r2SCAN+rVV10 predicts that a freestanding ZrO₂ membrane with (100) faces and 6 cation layers, derived from the monoclinic P21/c polymorph (H₂O adsorbed on both faces, 3 per 28 Å² on each) (remark: not checked against measurements) has an average net Bader charge of surface H₂O not coordinated to any cation of 0.00 e.